Computed values

1. WTi2SnS8 [C2/m], -2% uniaxial strain along [001]: GFN1-xTB (tight binding) calculated band gap 0.00 eV
2. SrTiO3 (strontium titanium oxide) [Imma]: RPBE calculated band gap 1.79 eV; vs lab value: SrTiO3 (perovskite): band gap = 3.2 eV (n-type anode, band-gap light photon energy)
3. AlB5N6 [Cm], at 16 GPa: HSE06@PBE calculated band gap 6.00 eV
4. Ni7Al2Sn2 intermetallic [P-6m2]: vdW-DF calculated band gap 0.00 eV
5. zincblende CuI: AM05 calculated band gap 1.17 eV; vs lab value: band gap = 3.0 eV (approximate)
6. Zn2STe [P3m1]: GW (G0W0 from PBE) calculated band gap 1.02 eV; vs lab value: ZnS0.5Te0.5 (alloy): band gap = 2.36 eV
7. HfMoN [Pmn21], on the lattice of HfTiN: PBEsol calculated band gap 0.00 eV
8. ScGaN2 [R-3m], on the lattice of ScInN2: revPBE calculated band gap 1.37 eV
9. SnHfO4 [P-421m], -3% uniaxial strain along [110]: HSE06@PBE calculated band gap 4.56 eV
10. AgBF4 [Cmcm]: PBEsol+U calculated band gap 3.15 eV
11. K2AuAs (potassium gold arsenide) [Cmcm]: HSE06@PBE calculated band gap 1.53 eV
12. NbW2Mo3S6Se6 [P-62m], +1.5% uniaxial strain along [0001]: GFN1-xTB (tight binding) calculated band gap 0.00 eV